crystal & space group & functional & electronic density of states at the Fermi level N(E$_F$) [per eV per atom] \\
\hline
BaZn$_2$Ge$_2$ & P4/nmm, no. 129 & r2SCAN & 0.29 \\
CaMgIn$_2$ & Fm-3m, no. 225 & r2SCAN & 0.28 \\